Calculations on the orthorhombic BaSrZr$_2$O$_6$(0 0 1) surface (space group Cmmm) with r²SCAN yield a surface formation energy of 1.16 J/m².

Calculations on BaFe4As4 (space group P4/mmm) (no spin) with r²SCAN yield a V/N of 18.8 Å³ per atom.

With r²SCAN, we obtain for orthorhombic Hf$_2$GeN$_4$ (space group Pnma) an E$_f$ of -1.28 eV per atom.

With HSE, we obtain for ZrTcO4 (space group I41md) a mean AM spin splitting at the HSE06 level of 0.137 eV.